the product complex of the gas-phase protolysis InCp + PH3 → In(PH2) + CpH, singlet by r2SCAN-D4//ωB97X-D3(BJ) (remark: not checked against measurements) → enthalpy minus the summed enthalpies of the isolated reactants, all at 298 K 70.9 kJ/mol
reactant complex of the gas-phase ligand exchange TaBr5 + Al(N(CH3)2)3 → Ta(N(CH3)2)Br4 + Al(N(CH3)2)2Br, singlet state by ωB97M-V//ωB97X-D3(BJ) (remark: not checked against measurements) → enthalpy minus the summed enthalpies of the isolated reactants, all at 298 K -37.1 kJ/mol
encounter complex for gas-phase conversion of TaH2I3 and AlH3 into TaH3I2 and AlH2I by ligand exchange, singlet state by PBE0-D3(BJ)//ωB97X-D3(BJ) (remark: not checked against measurements) → enthalpy minus the summed enthalpies of the isolated reactants, all at 298 K -145.4 kJ/mol
encounter complex for gas-phase conversion of Ta(CH3)3Cl2 and Zn(C2H5)2 into Ta(C2H5)(CH3)3Cl and Zn(C2H5)Cl by ligand exchange, singlet state by r2SCAN-D4//ωB97X-D3(BJ) (remark: not checked against measurements) → enthalpy minus the summed enthalpies of the isolated reactants, all at 298 K -11.9 kJ/mol
the reactant complex of the gas-phase reaction Al(CH3CH(CH3)O)(CH3)2 + Si(NH2)(OSiH3)3 → Al(CH3CH(CH3)O)(CH3)(NH2) + Si(CH3)(OSiH3)3, singlet; second reactant: a molecular model of an amino group on oxide; surface modeled: silicon oxynitride by ωB97M-V//ωB97X-D3(BJ) (remark: not checked against measurements) → enthalpy minus the summed enthalpies of the isolated reactants, all at 298 K -113.6 kJ/mol
the reactant complex of the gas-phase ligand exchange WH2(O)F2 + SiH4 → WH3(O)F + SiH3F, singlet by PW6B95-D3(BJ)//ωB97X-D3(BJ) (remark: not checked against measurements) → enthalpy minus the summed enthalpies of the isolated reactants, all at 298 K -9.3 kJ/mol
reaction intermediate for the protolytic cleavage Nb(OH)3Cl2 + H2O → Nb(OH)4Cl + HCl (gas phase), spin multiplicity 1, reacting bonds limited to the existing H-O and the new Nb-O by ωB97M-V//ωB97X-D3(BJ) (remark: not checked against measurements) → enthalpy minus the summed enthalpies of the isolated reactants, all at 298 K -11.4 kJ/mol
the product complex of the gas-phase ligand exchange SnCl2 + SiH2I2 → SnClI + SiH2ClI, singlet by PW6B95-D3(BJ)//ωB97X-D3(BJ) (remark: not checked against measurements) → enthalpy minus the summed enthalpies of the isolated reactants, all at 298 K -58.0 kJ/mol
reactant complex of the gas-phase ligand exchange Al(C2H5)2(CH3) + Al(CH3)3 → Al(C2H5)(CH3)2 + Al(C2H5)(CH3)2, singlet state by PBE0-D3(BJ)//ωB97X-D3(BJ) (remark: not checked against measurements) → enthalpy minus the summed enthalpies of the isolated reactants, all at 298 K -99.0 kJ/mol
reactant complex of the gas-phase oxidative addition Rh(EtCp)(CO) + HBr → RhH(EtCp)Br(CO), singlet state by r2SCAN-D4//ωB97X-D3(BJ) (remark: not checked against measurements) → enthalpy minus the summed enthalpies of the isolated reactants, all at 298 K -79.5 kJ/mol
reactant complex of the gas-phase oxidative addition WCp2 + HF → WHCp2F, spin multiplicity 3 by r2SCAN-D4//ωB97X-D3(BJ) (remark: not checked against measurements; strong spin-orbit coupling is left out) → enthalpy minus the summed enthalpies of the isolated reactants, all at 298 K -36.7 kJ/mol
encounter complex for gas-phase conversion of MoO(CH3)2Cl2 and Al(CH3)3 into MoO(CH3)3Cl and Al(CH3)2Cl by ligand exchange, singlet state by ωB97M-V//ωB97X-D3(BJ) (remark: not checked against measurements) → enthalpy minus the summed enthalpies of the isolated reactants, all at 298 K -33.2 kJ/mol
encounter complex of the gas-phase protolysis WO2Cl2 + HN(CH3)2 → WO2(N(CH3)2)Cl + HCl, singlet state by r2SCAN-D4//ωB97X-D3(BJ) (remark: not checked against measurements) → enthalpy minus the summed enthalpies of the isolated reactants, all at 298 K -102.5 kJ/mol
intermediate of the gas-phase ligand exchange TiCpCl3 + Al(CH3)3 → Ti(CH3)Cl3 + Al(CH3)2Cp, spin singlet, original and newly formed bonds coexisting by PW6B95-D3(BJ)//ωB97X-D3(BJ) (remark: not checked against measurements) → enthalpy minus the summed enthalpies of the isolated reactants, all at 298 K 99.0 kJ/mol
pre-reaction adduct of WOCl4 and CH3C(O)OH on the gas-phase protolysis path yielding WO(CH3C(O)O)Cl3 + HCl, singlet state by ωB97M-V//ωB97X-D3(BJ) (remark: not checked against measurements) → enthalpy minus the summed enthalpies of the isolated reactants, all at 298 K -81.1 kJ/mol
reactant complex of the gas-phase protolysis ScCp3 + CH3OH → Sc(CH3O)Cp2 + CpH, singlet state by ωB97M-V//ωB97X-D3(BJ) (remark: not checked against measurements) → enthalpy minus the summed enthalpies of the isolated reactants, all at 298 K -58.8 kJ/mol
product complex for the gas-phase ligand-exchange reaction ZrCl4 + Ga(CH3)3 → Zr(CH3)Cl3 + Ga(CH3)2Cl, singlet state by PBE0-D3(BJ)//ωB97X-D3(BJ) (remark: not checked against measurements) → enthalpy minus the summed enthalpies of the isolated reactants, all at 298 K -47.8 kJ/mol
post-reaction complex of the abstraction RuOF4 + GeH3 → RuOF3 + GeH3F in the gas phase, doublet state by PBE0-D3(BJ)//ωB97X-D3(BJ) (remark: not checked against measurements) → enthalpy minus the summed enthalpies of the isolated reactants, all at 298 K -303.9 kJ/mol
the product complex of the gas-phase protolysis PtF6 + (CH3)2NNH2 → Pt(CH3N(CH3)NH)F5 + HF, triplet by r2SCAN-D4//ωB97X-D3(BJ) (remark: not checked against measurements; strong spin-orbit coupling is left out) → enthalpy minus the summed enthalpies of the isolated reactants, all at 298 K -339.4 kJ/mol
reactant complex of the gas-phase ligand exchange Ir(cod)Cp + AlCl3 → Ir(cod)Cl + AlCpCl2, singlet; cod: 1,5-cyclooctadiene by r2SCAN-D4//ωB97X-D3(BJ) (remark: not checked against measurements) → enthalpy minus the summed enthalpies of the isolated reactants, all at 298 K -74.5 kJ/mol
reactant-side complex (gas-phase protolysis, NiCl2 + PH3 → Ni(PH2)Cl + HCl), spin multiplicity 3 by PBE0-D3(BJ)//ωB97X-D3(BJ) (remark: not checked against measurements) → enthalpy minus the summed enthalpies of the isolated reactants, all at 298 K -88.9 kJ/mol
reactant-side complex (gas-phase protolysis, Ta(OH)I4 + H2O → Ta(OH)2I3 + HI), singlet state by PBE0-D3(BJ)//ωB97X-D3(BJ) (remark: not checked against measurements) → enthalpy minus the summed enthalpies of the isolated reactants, all at 298 K -68.6 kJ/mol
pre-reaction complex for the gas-phase abstraction reaction WOF4 + GeH3 → WOF3 + GeH3F, doublet state by PW6B95-D3(BJ)//ωB97X-D3(BJ) (remark: not checked against measurements; strong spin-orbit coupling is left out) → enthalpy minus the summed enthalpies of the isolated reactants, all at 298 K -22.8 kJ/mol
the reactant complex of the gas-phase protolysis TiCpCl3 + N2H4 → Ti(NH2NH)Cl3 + CpH, singlet by PBE0-D3(BJ)//ωB97X-D3(BJ) (remark: not checked against measurements) → enthalpy minus the summed enthalpies of the isolated reactants, all at 298 K -50.5 kJ/mol